* Pt2PdSi (space group P21/m): DFT-PBEsol density 13.82 g/cm³, average distance from each atom to its closest neighbor 2.458 Å, unit cell dimension a 5.460 Å, b 3.473 Å, lattice constant c 6.652 Å, conventional unit cell angle β 91.33 degrees
* AlCu<sub>3</sub>Ni (space group R3m): EAM (force field) shear modulus (VRH average) 29.08 GPa, Hill Young's modulus E<sub>H</sub> 78.33 GPa, elastic stiffness coefficient c<sub>11</sub> 136.2 GPa, elastic stiffness coefficient c<sub>12</sub> 62.74 GPa, elastic stiffness coefficient c<sub>13</sub> 48.44 GPa, elastic stiffness coefficient c<sub>33</sub> 178.1 GPa
* K2MnZnF6 (space group P4/mmm): PBE+U net magnetization 0.00 μB per atom
* Al4Se3S (space group P3m1), +3% biaxial strain in the (0001) plane, other dimensions held: PET-OMAD-S+D3(BJ) (machine-learned potential) strain energy E<sub>s</sub> 14.92 meV atom⁻¹, mean in-plane stress σ<sub>∥</sub> (positive = tensile) 3.302 GPa
* AgS<sub>3</sub>Ta (space group R3c): DFT-PBE (remark: doubtful) total (electronic + ionic) dielectric constant 30.3
* AlAs<sub>4</sub>Ga<sub>2</sub>In (space group Pm): DFT-PBEsol ΔH<sub>f</sub> -0.30 eV atom⁻¹
* Al<sub>4</sub>As<sub>5</sub>Ga<sub>4</sub>N<sub>3</sub> (space group Pm): DFT-PBEsol electronic density of states near the Fermi level (within about 0.4 eV) 0.086 states/eV per atom
* hexagonal vanadium disilicide: DFT (LDA) electronic density of states near the Fermi level (within about 0.2 eV) 0.575 states/eV per atom
* Cu<sub>3</sub>MgS<sub>4</sub> (space group P4mm): SevenNet-l3i5 (machine-learned potential) atomic volume 18.1 Å³ per atom
* CaO<sub>2</sub>Sn, two-dimensional crystal, in-plane ε<sub>xx</sub> = ε<sub>yy</sub> = -1.6%: DFT-PBE strain energy E<sub>s</sub> 3.278 meV atom⁻¹, mean in-plane stress (σ<sub>xx</sub> + σ<sub>yy</sub>)/2 (negative in compression) -0.780 N/m
* Ba<sub>3</sub>BiCa<sub>3</sub>GaO<sub>2</sub> (space group P-4m2): SevenNet-0 (machine-learned potential) ΔH<sub>f</sub> -1.46 eV atom⁻¹
* Al<sub>2</sub>InN<sub>6</sub>Sc<sub>3</sub> (space group Amm2): DFT-PBEsol atomic volume 12.3 Å³ per atom
* In<sub>2</sub>N<sub>5</sub>Sc<sub>2</sub>Y (space group R3m): DFT (LDA) (remark: doubtful: it includes the strain energy of another functional's geometry) ΔH<sub>f</sub> -1.36 eV atom⁻¹
* rutile titania, under 12 GPa pressure: DFT-PBE unit cell dimension a 4.550 Å, lattice constant c 2.939 Å, density 4.360 g/cm³, average distance from each atom to its closest neighbor 1.939 Å, shortest Ti nearest-neighbour distance 1.939 Å, maximum first-shell bond length around titanium 1.952 Å [experiment: TiO2 (rutile, P42/mnm) at ambient pressure: a = 4.592, c = 2.957 Å, density 4.23 g/cm³]
* MoSe<sub>3</sub>Y (space group P3m1), +3.6% biaxial strain parallel to (0001), zero out-of-plane strain: PBE+D3(BJ) electronic density of states near the Fermi level (within about 0.2 eV) 0.449 states/eV per atom, spin polarization near the Fermi level -41.43 %, largest atomic spin magnetic moment 1.628 μB, strain energy E<sub>s</sub> 11.53 meV atom⁻¹, mean in-plane stress σ<sub>∥</sub> (positive = tensile) 1.985 GPa
* MgSe<sub>2</sub>Zn (space group P3m1), P3m1-ordered, unlike-pair fraction 25%: PBE+D3 (remark: doubtful: it includes the strain energy of another functional's geometry) energy per atom referenced to the P3m1-ordered phase with 38% unlike pairs -1.897 meV atom⁻¹